{"compound": "cubic InZnMg", "space_group": "No. 216", "method": "MS2", "volume [Å³/atom]": 21.2}
{"compound": "monoclinic calcium metavanadate", "space_group": "No. 12", "system": "-1% [001] uniaxial strain", "method": "rev-vdW-DF2", "volume [Å³/atom]": 13.9}
{"compound": "SnSi5", "space_group": "Imm2", "system": "-3% uniaxial strain along [001]", "method": "GFN1-xTB (tight binding)", "volume [Å³/atom]": 23.1}
{"compound": "tetragonal Zn2CdMgS4", "space_group": "No. 111", "system": "(001) in-plane biaxial strain of +1%", "method": "mBEEF", "volume [Å³/atom]": 22.1}
{"compound": "triclinic TaLa2NaS4O2", "space_group": "No. 1", "method": "DFT-r2SCAN", "volume [Å³/atom]": 21.5}
{"compound": "orthorhombic NiZr2Si2", "space_group": "No. 71", "method": "DFT-PBEsol", "volume [Å³/atom]": 15.6}
{"compound": "orthorhombic AuCuCs2O4", "space_group": "No. 38", "method": "MACE-MPA-0+D3(BJ) (machine-learned potential)", "remark": "doubtful: it relaxed to a cell whose proportions differ from the given one's by over 8%", "volume [Å³/atom]": 22.7}
{"compound": "rhombohedral Ge6SiC", "space_group": "No. 160", "method": "GFN1-xTB (tight binding)", "volume [Å³/atom]": 21.1}